First-principles data

Crystal  Space group  System  Functional  Remark  Calculated band gap [eV]  expt.
marcasite RuP2  -  -  hybrid DFT (HSE06)  -  1.07  optical gap 0.8 eV (single crystal, 298 K, contains 0.85 wt% Sn from flux, optical absorption edge)
ordered Ge0.75Si0.25O2  Cmmm, #65  (001) biaxial strain, ε = +0.5%  HSE06@PBE  -  4.22  -
AuIn  P4/mmm, #123  uniaxial strain ∥ [001]: +3%  DFT (PBEsol)  -  0.00  unstrained AuIn (phase not stated): band gap 0 eV (a metal, no gap)
tetragonal PdO  -  -  DFT (r2SCAN)  -  0.00  optical gap 0.8 eV (298 K, Kramers-Kronig analysis)
YLuAl2O6  P-3m1  -0.8% biaxial strain in the (10-10) plane  mBJ  -  5.44  -
VTiCN  P4/mmm, #123  +3.6% shear, axes [001] and [110]  DFT (r2SCAN)  -  0.00  -
RbCaInP2  P-4m2, #115  -  DFT (PBEsol)  -  0.81  -
MnBi2Te4  -  two-dimensional (2D) nanosheet, biaxial in-plane strain ε = -0.8%  hybrid DFT (HSE06)  doubtful: the step to a band edge, which was taken from another method's bands, may not hold here  1.44  -
SrCaZr2O6  Imm2, #44  -  HSE06@PBE  -  5.61  -
ordered Cd0.5Zn0.5Br2  P2/m, #10  -  HSE06@PBE  -  3.91  -
In3GaAl2N6  P3m1, #156  (10-10) biaxial strain, ε = +1.5%  HSE06@PBE  -  1.06  -
ordered Ga0.6Al0.4P  R3m, #160  at the lattice parameters of Ga3Al2As5  DFT (PBE)  -  0.97  -
CdPtCl6  R-3m, #166  -  DFT (LDA)  -  1.50  -
Sb2AsPO10  C2  -1.5% uniaxial strain along [001]  revPBE+D3(BJ)  -  2.16  -
CaCl2  -  two-dimensional (2D) nanosheet, uniaxial strain of +3% in the sheet plane, transverse to the shortest primitive vector, no Poisson relaxation  r2SCAN+D3(BJ)  -  6.43  -
K2S2O4ClF  Pm, #6  -3% strain along [100], no Poisson relaxation  DFT (r2SCAN)  -  1.89  -